Calculated properties

## pair of neutral Cu and In atoms in vacuum, energetically lowest electronic state obtained
scalar-relativistic r2SCAN results
HOMO energy at 0.7 Å: -5.62 eV
HOMO energy at 0.8 Å: -5.84 eV
HOMO energy at 0.9 Å: -5.71 eV
HOMO energy at 1 Å: -5.71 eV
HOMO energy at 1.1 Å: -4.98 eV
HOMO energy at 1.2 Å: -4.53 eV

## pair of neutral P and Ag atoms in vacuum, energetically lowest electronic state obtained
scalar-relativistic r2SCAN results
HOMO energy at 0.6 Å: -6.48 eV
HOMO energy at 0.7 Å: -7.07 eV
HOMO energy at 0.8 Å: -5.83 eV
HOMO energy at 0.9 Å: -5.46 eV
HOMO energy at 1 Å: -5.06 eV
HOMO energy at 1.1 Å: -5.24 eV

## pair of neutral N and Tc atoms in vacuum, energetically lowest electronic state obtained
scalar-relativistic r2SCAN results
HOMO energy at 0.45 Å: -4.36 eV
HOMO energy at 0.5 Å: -4.17 eV
HOMO energy at 0.6 Å: -3.76 eV
HOMO energy at 0.7 Å: -3.14 eV
HOMO energy at 0.8 Å: -2.38 eV
HOMO energy at 0.9 Å: -2.12 eV

## pair of neutral Ti and Kr atoms in vacuum, energetically lowest electronic state obtained
scalar-relativistic r2SCAN results
HOMO energy at 0.25 Å: -1.91 eV
HOMO energy at 0.3 Å: -2.82 eV
HOMO energy at 0.35 Å: -3.18 eV
HOMO energy at 0.4 Å: -3.88 eV
HOMO energy at 0.45 Å: -3.82 eV
HOMO energy at 0.5 Å: -3.74 eV

## an isolated pair of neutral S and Pt atoms, lowest electronic state found
scalar-relativistic r2SCAN results
HOMO energy at 0.7 Å: -7.37 eV
HOMO energy at 0.8 Å: -6.13 eV
HOMO energy at 0.9 Å: -5.54 eV
HOMO energy at 1 Å: -5.10 eV
HOMO energy at 1.1 Å: -5.86 eV
HOMO energy at 1.2 Å: -5.55 eV

## an isolated pair of neutral Mn and Co atoms, lowest electronic state found
scalar-relativistic r2SCAN results
HOMO energy at 0.25 Å: -5.01 eV
HOMO energy at 0.3 Å: -4.97 eV
HOMO energy at 0.35 Å: -3.71 eV
HOMO energy at 0.4 Å: -5.24 eV
HOMO energy at 0.45 Å: -5.55 eV
HOMO energy at 0.5 Å: -5.21 eV

## an isolated pair of neutral Li and Mg atoms, lowest electronic state found
scalar-relativistic r2SCAN results
HOMO energy at 0.05 Å: -6.74 eV
HOMO energy at 0.07 Å: -6.61 eV
HOMO energy at 0.1 Å: -6.30 eV
HOMO energy at 0.125 Å: -6.07 eV
HOMO energy at 0.15 Å: -5.92 eV
HOMO energy at 0.2 Å: -5.76 eV

## pair of neutral Tc and Rh atoms in vacuum, energetically lowest electronic state obtained
scalar-relativistic r2SCAN results
HOMO energy at 0.7 Å: -4.53 eV
HOMO energy at 0.8 Å: -4.08 eV
HOMO energy at 0.9 Å: -4.30 eV
HOMO energy at 1 Å: -4.28 eV
HOMO energy at 1.1 Å: -3.63 eV
HOMO energy at 1.2 Å: -3.69 eV

## pair of neutral He and Rb atoms in vacuum, energetically lowest electronic state obtained
scalar-relativistic r2SCAN results
HOMO energy at 1.3 Å: -2.45 eV
HOMO energy at 1.4 Å: -2.40 eV
HOMO energy at 1.5 Å: -2.36 eV
HOMO energy at 1.6 Å: -2.34 eV
HOMO energy at 1.8 Å: -2.31 eV
HOMO energy at 2 Å: -2.31 eV

## pair of neutral Be and Tl atoms in vacuum, energetically lowest electronic state obtained
scalar-relativistic r2SCAN results
HOMO energy at 0.45 Å: -5.12 eV
HOMO energy at 0.5 Å: -5.14 eV
HOMO energy at 0.6 Å: -5.20 eV
HOMO energy at 0.7 Å: -5.89 eV
HOMO energy at 0.8 Å: -5.53 eV
HOMO energy at 0.9 Å: -5.40 eV

## an isolated pair of neutral Tc and Pt atoms, lowest electronic state found
scalar-relativistic r2SCAN results
HOMO energy at 1.5 Å: -3.71 eV
HOMO energy at 1.6 Å: -3.74 eV
HOMO energy at 1.8 Å: -4.54 eV
HOMO energy at 2 Å: -4.82 eV
HOMO energy at 2.2 Å: -4.94 eV

## an isolated pair of neutral C and Pb atoms, lowest electronic state found
scalar-relativistic r2SCAN results
HOMO energy at 1.1 Å: -6.78 eV
HOMO energy at 1.2 Å: -6.73 eV
HOMO energy at 1.3 Å: -6.60 eV
HOMO energy at 1.4 Å: -6.43 eV
HOMO energy at 1.5 Å: -6.23 eV
HOMO energy at 1.6 Å: -6.04 eV

## pair of neutral Y and Au atoms in vacuum, energetically lowest electronic state obtained
scalar-relativistic r2SCAN results
HOMO energy at 1.4 Å: -3.31 eV
HOMO energy at 1.5 Å: -3.63 eV
HOMO energy at 1.6 Å: -3.42 eV
HOMO energy at 1.8 Å: -3.36 eV
HOMO energy at 2 Å: -3.49 eV
HOMO energy at 2.2 Å: -3.63 eV

## an isolated pair of neutral Ni and Y atoms, lowest electronic state found
scalar-relativistic r2SCAN results
HOMO energy at 0.6 Å: -3.24 eV
HOMO energy at 0.7 Å: -2.89 eV
HOMO energy at 0.8 Å: -2.78 eV
HOMO energy at 0.9 Å: -2.82 eV
HOMO energy at 1 Å: -2.90 eV
HOMO energy at 1.1 Å: -2.97 eV

## pair of neutral P and Zr atoms in vacuum, energetically lowest electronic state obtained
scalar-relativistic r2SCAN results
HOMO energy at 0.2 Å: -2.71 eV
HOMO energy at 0.25 Å: -2.68 eV
HOMO energy at 0.3 Å: -2.61 eV
HOMO energy at 0.35 Å: -2.61 eV
HOMO energy at 0.4 Å: -2.67 eV
HOMO energy at 0.45 Å: -3.98 eV

## pair of neutral P and Ba atoms in vacuum, energetically lowest electronic state obtained
scalar-relativistic r2SCAN results
HOMO energy at 2 Å: -3.29 eV
HOMO energy at 2.2 Å: -3.78 eV
HOMO energy at 2.4 Å: -3.46 eV

## pair of neutral H and Nb atoms in vacuum, energetically lowest electronic state obtained
scalar-relativistic r2SCAN results
HOMO energy at 0.25 Å: -4.51 eV
HOMO energy at 0.3 Å: -4.41 eV
HOMO energy at 0.35 Å: -4.27 eV
HOMO energy at 0.4 Å: -4.54 eV
HOMO energy at 0.45 Å: -4.31 eV
HOMO energy at 0.5 Å: -4.13 eV

## pair of neutral Si and Sc atoms in vacuum, energetically lowest electronic state obtained
scalar-relativistic r2SCAN results
HOMO energy at 0.45 Å: -2.50 eV
HOMO energy at 0.5 Å: -2.89 eV
HOMO energy at 0.6 Å: -3.34 eV
HOMO energy at 0.7 Å: -3.46 eV
HOMO energy at 0.8 Å: -3.88 eV
HOMO energy at 0.9 Å: -3.35 eV

## pair of neutral O and Ne atoms in vacuum, energetically lowest electronic state obtained
scalar-relativistic r2SCAN results
HOMO energy at 2.2 Å: -7.78 eV
HOMO energy at 2.4 Å: -7.84 eV
HOMO energy at 2.6 Å: -7.88 eV

## an isolated pair of neutral Ar and Sn atoms, lowest electronic state found
scalar-relativistic r2SCAN results
HOMO energy at 0.6 Å: -3.06 eV
HOMO energy at 0.7 Å: -3.54 eV
HOMO energy at 0.8 Å: -3.60 eV
HOMO energy at 0.9 Å: -3.69 eV
HOMO energy at 1 Å: -3.76 eV
HOMO energy at 1.1 Å: -3.77 eV

## isolated system of two neutral argon atoms, energetically lowest electronic state obtained
scalar-relativistic r2SCAN results
HOMO energy at 1 Å: -2.10 eV
HOMO energy at 1.1 Å: -2.67 eV
HOMO energy at 1.2 Å: -2.66 eV
HOMO energy at 1.3 Å: -2.40 eV
HOMO energy at 1.4 Å: -2.47 eV
HOMO energy at 1.5 Å: -2.32 eV

## an isolated pair of neutral Ar and Ca atoms, lowest electronic state found
scalar-relativistic r2SCAN results
HOMO energy at 0.5 Å: -3.67 eV
HOMO energy at 0.6 Å: -5.42 eV
HOMO energy at 0.7 Å: -4.44 eV
HOMO energy at 0.8 Å: -4.48 eV
HOMO energy at 0.9 Å: -3.48 eV
HOMO energy at 1 Å: -3.20 eV

## pair of neutral Cl and Ga atoms in vacuum, energetically lowest electronic state obtained
scalar-relativistic r2SCAN results
HOMO energy at 0.5 Å: -2.89 eV
HOMO energy at 0.6 Å: -2.59 eV
HOMO energy at 0.7 Å: -3.10 eV
HOMO energy at 0.8 Å: -3.66 eV
HOMO energy at 0.9 Å: -3.98 eV
HOMO energy at 1 Å: -4.21 eV

## an isolated pair of neutral B and Ar atoms, lowest electronic state found
scalar-relativistic r2SCAN results
HOMO energy at 0.7 Å: -3.43 eV
HOMO energy at 0.8 Å: -3.98 eV
HOMO energy at 0.9 Å: -3.59 eV
HOMO energy at 1 Å: -3.49 eV
HOMO energy at 1.1 Å: -3.50 eV
HOMO energy at 1.2 Å: -3.53 eV

## pair of neutral Mg and Si atoms in vacuum, energetically lowest electronic state obtained
scalar-relativistic r2SCAN results
HOMO energy at 0.35 Å: -5.23 eV
HOMO energy at 0.4 Å: -5.63 eV
HOMO energy at 0.45 Å: -6.06 eV
HOMO energy at 0.5 Å: -6.33 eV
HOMO energy at 0.6 Å: -5.85 eV
HOMO energy at 0.7 Å: -5.46 eV

## pair of neutral Rh and Xe atoms in vacuum, energetically lowest electronic state obtained
scalar-relativistic r2SCAN results
HOMO energy at 0.35 Å: -3.95 eV
HOMO energy at 0.4 Å: -4.03 eV
HOMO energy at 0.45 Å: -4.22 eV
HOMO energy at 0.5 Å: -4.25 eV
HOMO energy at 0.6 Å: -4.35 eV
HOMO energy at 0.7 Å: -3.02 eV

## pair of neutral B and Br atoms in vacuum, energetically lowest electronic state obtained
scalar-relativistic r2SCAN results
HOMO energy at 0.125 Å: -3.13 eV
HOMO energy at 0.15 Å: -3.07 eV
HOMO energy at 0.2 Å: -3.04 eV
HOMO energy at 0.25 Å: -2.62 eV
HOMO energy at 0.3 Å: -2.71 eV
HOMO energy at 0.35 Å: -2.75 eV

## pair of neutral As and Xe atoms in vacuum, energetically lowest electronic state obtained
scalar-relativistic r2SCAN results
HOMO energy at 3.5 Å: -5.90 eV
HOMO energy at 3.75 Å: -6.09 eV

## pair of neutral Lu and W atoms in vacuum, energetically lowest electronic state obtained
scalar-relativistic r2SCAN results
HOMO energy at 0.9 Å: -4.54 eV
HOMO energy at 1 Å: -4.07 eV
HOMO energy at 1.1 Å: -3.82 eV
HOMO energy at 1.2 Å: -3.74 eV
HOMO energy at 1.3 Å: -3.79 eV
HOMO energy at 1.4 Å: -3.59 eV

## pair of neutral Co and Tc atoms in vacuum, energetically lowest electronic state obtained
scalar-relativistic r2SCAN results
HOMO energy at 1.2 Å: -3.31 eV
HOMO energy at 1.3 Å: -3.32 eV
HOMO energy at 1.4 Å: -3.35 eV
HOMO energy at 1.5 Å: -3.72 eV
HOMO energy at 1.6 Å: -3.83 eV
HOMO energy at 1.8 Å: -4.17 eV

## pair of neutral Cu and Sb atoms in vacuum, energetically lowest electronic state obtained
scalar-relativistic r2SCAN results
HOMO energy at 0.7 Å: -7.25 eV
HOMO energy at 0.8 Å: -7.24 eV
HOMO energy at 0.9 Å: -6.73 eV
HOMO energy at 1 Å: -5.78 eV
HOMO energy at 1.1 Å: -5.55 eV
HOMO energy at 1.2 Å: -5.19 eV

## an isolated pair of neutral Cd and Au atoms, lowest electronic state found
scalar-relativistic r2SCAN results
HOMO energy at 0.4 Å: -5.26 eV
HOMO energy at 0.45 Å: -5.76 eV
HOMO energy at 0.5 Å: -6.57 eV
HOMO energy at 0.6 Å: -2.60 eV
HOMO energy at 0.7 Å: -2.58 eV
HOMO energy at 0.8 Å: -3.55 eV